Computed values

At the r2SCAN level, monoclinic AlInCu₂Se₂S₂(201̄) surface [C2, monoclinic] shows a surface energy of 0.50 J/m².
According to a search for surface states (r²SCAN), GaAlO3 [Pna21] (remark: may differ on a face or cut of like energy; a learned potential puts a cut that couldn't be used 0.25 J/m² lower) has a computed reach of empty surface states into the gap of 0.29 eV, a computed reach of filled surface states into the gap of 0.90 eV and a computed part of the gap that surface states fill of 1.18 eV.
According to r2SCAN, monoclinic Al₃PdGd₂ [P2₁/m, monoclinic] has a volume of 21.1 Å³ per atom.
At the r2SCAN level, tetragonal Sn₂Au₄K [I4̄c2, tetragonal] shows a computed band gap of 0.00 eV.
According to RPA, on RPBE's structures, the (111) surface of TiZn2Ge [P4/mmm] (sites: 1) has an adsorption energy of H in the RPA of -0.50 eV, an adsorption energy of N in the RPA of -0.68 eV and an adsorption energy of H less that of N in the RPA of 0.18 eV.
According to r2SCAN, tetragonal FeSr₂O₄ [I4/mmm, tetragonal] has a bulk modulus of 125 GPa.
According to PET-MAD, in a cluster expansion on structures that the potential relaxed and DFT didn't, tetragonal Al₇MgBa₂ [P4̄m2, tetragonal] (pair: Al Mg) has an ordering energy by a learned potential's cluster expansion of 10 meV per atom.
At the the study of a defect (r²SCAN, along one configuration coordinate) level, the Ga_Te defect in monoclinic TeSO₄ [Cc, monoclinic] shows a width of the defect's emission band at half its height, at 300 K of 0.72 eV and a defect's Huang-Rhys factor of 30.8.
At the r2SCAN level, orthorhombic Ti₃PN(131) surface [Cmcm, orthorhombic] shows a surface energy of 2.05 J/m².
According to r2SCAN, the (0001) surface of Tb5Ge3C [P63/mcm] has a work function of 2.58 eV.
At the r2SCAN level, hexagonal AlCe₃ [P6₃/mmc, hexagonal] shows a formation energy of -0.21 eV per atom. Measurements on it find a formation enthalpy of -22 kcal/mol (298 K).
At the r2SCAN level, tetragonal Ag₂Mg₂Li [I4/mmm, tetragonal] shows a bulk modulus of 52 GPa.
According to r2SCAN, the neutral V_Au defect in orthorhombic AuSrRaSi₃ [Fmmm, orthorhombic] (Au-rich regime) has a formation energy of 2.20 eV.
According to r²SCAN+rVV10, Na2Mg(SO3)2·2H2O [P-1] has a shear modulus of 18 GPa and a Young's modulus of 46 GPa.
According to PBEsol, orthorhombic AlCoV [Cmcm, orthorhombic] has a magnetic moment of 0.00 μB per atom.
At the r²SCAN+U level, orthorhombic WY₃O₇ [Cmcm, orthorhombic] shows a shear modulus of 69 GPa and a Young's modulus of 183 GPa.